Simulation summary

Compound & Space group & Theory & Remark & Result \\
\hline
monoclinic C$_{3}$Mo$_{2}$Ti$_{2}$ & #12 & DFT-r2SCAN & - & reflectance at 450 nm 47 %; reflectance at 550 nm 54 %; reflectance at 633 nm 56 %; reflectance at 650 nm 57 % \\
tetragonal ErOs$_{2}$Si$_{2}$ & #139 & DFT-r2SCAN & 4f levels left out & computed band gap 0.00 eV \\